Within r2SCAN, orthorhombic RuNi₃Ir₁₂ (space group No. 71) is found to have an average nearest-neighbor distance around Ru (CN = 12) of 2.685 angstrom.

Within PBEsol, monoclinic Ni₂Co₅Ru₃ (space group No. 8) is found to have an average nearest-neighbor distance around Ru (CN = 12) of 2.538 angstrom.

Within r2SCAN, orthorhombic ZnRuNi₅Hf (space group No. 38) is found to have an average nearest-neighbor distance around Ru (CN = 12) of 2.599 angstrom.

Within r2SCAN, Zr3MoVRuSi3 (space group Pm) is found to have an average nearest-neighbor distance around Ru (CN = 12) of 2.861 angstrom and an average nearest-neighbor distance around V (CN = 12) of 2.872 angstrom.

Within r2SCAN, orthorhombic ZnRu₅NiHf (space group No. 38) is found to have an average nearest-neighbor distance around Ru (CN = 12) of 2.708 angstrom.

monoclinic ZnPtRu₃ (space group No. 15) was studied in r2SCAN, where its average nearest-neighbor distance around Ru (CN = 12) equals 2.695 angstrom.

Within PBEsol, CoRu5Ni2Cu6 (space group Amm2) is found to have an average nearest-neighbor distance around Ru (CN = 12) of 2.576 angstrom.

Within PBEsol, Ir4Co3Ru2 (space group Imm2) is found to have an average nearest-neighbor distance around Ru (CN = 12) of 2.620 angstrom.